ZrRh2 (space group Fd-3m) / TM / electronic DOS in a window of about ±0.2 eV centered on the Fermi energy 1.044 states/eV per atom
IrBa2O4 (space group I4/mmm), +1% biaxial strain in (110), no Poisson relaxation / DFT-LDA / electronic DOS in a window of about ±0.2 eV centered on the Fermi energy 0.555 states/eV per atom
Al2Mo3Nb2Ta (space group C2) / optB88-vdW / electronic DOS in a window of about ±0.2 eV centered on the Fermi energy 0.945 states/eV per atom
Ni5Co (space group P-62m), at the lattice parameters of CoPd5 / GGA-PBEsol / electronic DOS in a window of about ±0.2 eV centered on the Fermi energy 2.064 states/eV per atom / electron spin polarization in an energy window around EF -81.12 % / maximum local spin moment 2.047 Bohr magnetons